With HSE06, we obtain for a vacancy on the phosphorus sublattice paired with a nitrogen atom occupying a phosphorus lattice site (V_P–N_P) in indium(III) phosphide (charge 0, spin 1/2, about C1 symmetry, nucleus: In with 3 P at 2.58 to 2.66 Å and 1 In at 3.24 Å, 4.24 Å from the atom with the most spin) (remark: this charge is never the stable one) a ∫(ρ↑ − ρ↓) dV over the atom's Voronoi cell of 0.078 electrons, a PAW-sphere s spin population of the atom of 0.031 electrons, a p-projected spin magnetization within the atom's PAW sphere of 0.035 electrons and an integrated d spin density inside the atomic PAW sphere of 0.002 electrons.